Computed values

one-shot HSE06 on r²SCAN+rVV10 orbitals and geometries run on unsupported slab model of β-Ga2O3(001) built from 6 cation layers of the C2/m crystal, indexed using lattice parameters 12.2, 3.0 and 5.8 Å, 2×1 simulation cell, 2 HF per 37 Å² added to each of the two surfaces (remark: not checked against measurements; sensitive to the arrangement of H) finished: IE shift vs. bare film (from bulk E_v, avg. of both faces) = -1.13 eV
one-shot HSE06 on r²SCAN+rVV10 orbitals and geometries run on M-phase (P21/c) ZrO2 (111) film with 5 layers of metal ions and vacuum on both sides, 3 H2O adsorbed on each surface per 49 Å² cell (remark: not checked against measurements; sensitive to the arrangement of H) finished: IE shift vs. bare film (from bulk E_v, avg. of both faces) = -0.46 eV
one-shot HSE06 on r²SCAN+rVV10 orbitals and geometries run on isolated slab with 4 metal-atom layers built from bulk ferroelectric Pca21 Hf0.5Zr0.5O2 in the (100) orientation, polar axis along c, alternating Hf and Zr planes, 2 H2O adsorbed per 26 Å² surface cell on each side (remark: not checked against measurements; sensitive to the arrangement of H) finished: IE shift vs. bare film (from bulk E_v, avg. of both faces) = -1.58 eV
one-shot HSE06 on r²SCAN+rVV10 orbitals and geometries run on freestanding (0001)-oriented α-Al2O3 (corundum structure, R-3c) film 8 cation layers thick, Miller indices referred to a 4.8 × 4.8 × 13.0 Å cell, 1 NH3 adsorbed per 20 Å² surface cell on each side (remark: not checked against measurements; sensitive to the arrangement of H) finished: IE shift vs. bare film (from bulk E_v, avg. of both faces) = -3.92 eV
one-shot HSE06 on r²SCAN+rVV10 orbitals and geometries run on unsupported ultrathin film of rutile-phase TiO2 (P42/mnm) consisting of 4 cation planes parallel to (110), 2 by 1 cell, each surface having taken up 2 HCl for every 38 Å² (remark: not checked against measurements; sensitive to the arrangement of H) finished: IE shift vs. bare film (from bulk E_v, avg. of both faces) = 0.00 eV
one-shot HSE06 on r²SCAN+rVV10 orbitals and geometries run on M-phase (P21/c) HfO2 (001) film with 6 layers of metal ions and vacuum on both sides, 2 HF adsorbed on each surface per 26 Å² cell (remark: not checked against measurements; sensitive to the arrangement of H) finished: IE shift vs. bare film (from bulk E_v, avg. of both faces) = -0.15 eV
one-shot HSE06 on r²SCAN+rVV10 orbitals and geometries run on unsupported MgO(110) film (NaCl structure, Fm-3m, 10 cation layers), 2 by 2 cell, each surface having taken up 3 H2O for every 50 Å² (remark: not checked against measurements; sensitive to the arrangement of H) finished: IE shift vs. bare film (from bulk E_v, avg. of both faces) = -0.06 eV
one-shot HSE06 on r²SCAN+rVV10 orbitals and geometries run on unsupported ultrathin film of rutile-phase SnO2 (P42/mnm) consisting of 6 cation planes parallel to (101), each face with 1 O exchanged for NH per 27 Å² (remark: not checked against measurements; sensitive to the arrangement of H) finished: IE shift vs. bare film (from bulk E_v, avg. of both faces) = -0.98 eV